DFT results

PtV2HfS8 in C2/m was studied in HSE, where its net magnetization equals 0.17 μB per atom.